Computed values

We ran r²SCAN + T-matrix and Boltzmann transport on a Sc_C center in C (Fd-3m, No. 227) (1E20 defects/cc, defect charge -1, free-carrier scattering off) (remark: this method missed its lab check on dopants that give free carriers; may not be converged in the phonon mesh) and found that its lattice thermal conductivity at 300 K with defect scattering from the mass difference only is 754 W m⁻¹ K⁻¹ and its lattice thermal conductivity κL at 300 K including only the force-constant perturbation of the defect is 504 W m⁻¹ K⁻¹.
When a Cd_Si center in 3C-SiC (charge state +1, 3 unpaired electrons, free-carrier scattering neglected, defect concentration 1 × 10²⁰ cm⁻³) is calculated with HSE06 (partly with r²SCAN force constants) + T-matrix and Boltzmann transport (remark: the same calculation in r2SCAN missed its lab check on dopants that give free carriers; the defect's scattering is probably a little low; leaves out scattering by the defect's spin or reorientation; may not be converged in the phonon mesh; from a small supercell, whose images affect the defect strongly), the lattice thermal conductivity κL at 300 K including only the force-constant perturbation of the defect is 272 W m⁻¹ K⁻¹.
We ran PBEsol (partly with r²SCAN force constants) + T-matrix and Boltzmann transport on the Al vacancy in AlN (q = -3, defect density 1×10²⁰ cm⁻³, without phonon-carrier scattering, orientational average) (remark: the same calculation in r2SCAN missed its lab check on dopants that give free carriers; the defect's scattering is probably a little low; a lower structure may have been missed; this charge state may not be the stable one; rough, as a distortion around the defect is nearly unstable) and found that its lattice contribution to thermal conductivity at 300 K including boundary scattering with Lb = 20 nm is 24.5 W m⁻¹ K⁻¹, its lattice contribution to thermal conductivity at 300 K including boundary scattering with Lb = 100 nm is 46.6 W m⁻¹ K⁻¹ and its lattice contribution to thermal conductivity at 300 K including boundary scattering with Lb = 1000 nm is 76.4 W m⁻¹ K⁻¹.
We ran r²SCAN + T-matrix and Boltzmann transport on a vacancy on O's site in alpha-Al2O3 (R-3c) (charge +2, no free-carrier scattering, 1e20 defects/cm³, averaged over directions) (remark: this method missed its lab check on dopants that give free carriers; the defect's scattering is probably a little low; a lower structure may have been missed; this charge state may not be the stable one) and found that its lattice contribution to thermal conductivity at 300 K including boundary scattering with Lb = 20 nm is 11.3 W m⁻¹ K⁻¹, its lattice contribution to thermal conductivity at 300 K including boundary scattering with Lb = 100 nm is 18.4 W m⁻¹ K⁻¹ and its lattice contribution to thermal conductivity at 300 K including boundary scattering with Lb = 1000 nm is 27.3 W m⁻¹ K⁻¹.
When a C_O center in monoclinic Ga2O3 (threefold (two tetrahedral Ga neighbors) O site, neutral, C relaxed off the site, 1e20 defects/cm³, axes b < c < a) is calculated with PBEsol (partly with r²SCAN force constants) + T-matrix and Boltzmann transport (remark: the same calculation in r2SCAN missed its lab check), the a-axis phonon thermal conductivity at 300 K is 11.6 W m⁻¹ K⁻¹, the phonon thermal conductivity in the b direction at 300 K is 18.5 W m⁻¹ K⁻¹ and the κ_lat normal to the ab plane at 300 K is 15.0 W m⁻¹ K⁻¹.
We ran r²SCAN + T-matrix and Boltzmann transport on Co on Ga's site in wurtzite GaN (P63mc) (charge -1, 3 unpaired electrons, no free-carrier scattering, averaged over directions) (remark: this method missed its lab check on dopants that give free carriers; the defect's scattering is probably a little low; leaves out scattering by the defect's spin or reorientation) and found that its κph (T = 300 K, n_def = 1 × 10¹⁷ cm⁻³) is 240 W m⁻¹ K⁻¹, its lattice component of the thermal conductivity at 300 K with 1 × 10¹⁸ defects per cm³ is 240 W m⁻¹ K⁻¹, its κ_lat(300 K) at a defect concentration of 1×10¹⁹ cm⁻³ is 233 W m⁻¹ K⁻¹, its phonon thermal conductivity at 300 K and a defect density of 1 × 10²⁰ cm⁻³ is 189 W m⁻¹ K⁻¹ and its phononic thermal conductivity at 300 K with 1 × 10²¹ defects per cubic centimetre is 95.6 W m⁻¹ K⁻¹.
We ran HSE06 (partly with r²SCAN force constants) + T-matrix and Boltzmann transport on Ag on Ga's site in zinc-blende GaAs (F-43m) (charge -2, no free-carrier scattering, 1e20 defects/cm³) (remark: the same calculation in r2SCAN missed its lab check on dopants that give free carriers; the defect's scattering is probably a little low) and found that its lattice contribution to thermal conductivity at 300 K including boundary scattering with Lb = 20 nm is 5.53 W m⁻¹ K⁻¹, its lattice contribution to thermal conductivity at 300 K including boundary scattering with Lb = 100 nm is 10.6 W m⁻¹ K⁻¹ and its lattice contribution to thermal conductivity at 300 K including boundary scattering with Lb = 1000 nm is 17.8 W m⁻¹ K⁻¹.